DFT results

[HSE06 hybrid DFT] WMoLu2N6 [No. 146]: formation energy referenced to the R3c phases of LuWN3 and LuMoN3 = 3.297 meV per atom